Within PBEsol + Boltzmann transport, Al-terminated L10 TiAl(110) with a flat, clean surface (primitive surface cell) (remark: the same calculation in r2SCAN missed its lab check on pure metals) is found to have a diffuse scattering fraction 1 - p (0 for specular scattering) of 0.065, an excess resistivity × film thickness per surface, thick-film limit, mean over current directions of 1.06 μΩ cm nm, a (ρ_film − ρ0)·t/2 for a thick film with two identical surfaces, j ∥ [1-10] of 1.41 μΩ cm nm, a (ρ_film − ρ0)·t/2 for a thick film with two identical surfaces, j ∥ [001] of 0.70 μΩ cm nm, a surface diffuseness 1 − p of the unrelaxed structure (0 = fully specular) of 0.083 and a dρ/d(1/t) per surface in the thick-film limit for specularity parameter p = 0 of 16.17 μΩ cm nm.

an N vacancy in a stack of amorphous ZrO2 sandwiched between TiN(001) electrodes, with an excess of 5.2 O per nm² (4.3 Å inside the electrode from interface 1, at a site bonded to 6 Ti, 8.6×10¹³ per cm²) was studied in HSE06 (remark: one site in one model; only its sign was checked against measurements), where its electron barrier shift (positive for an increase in effective work function) equals 0.03 eV.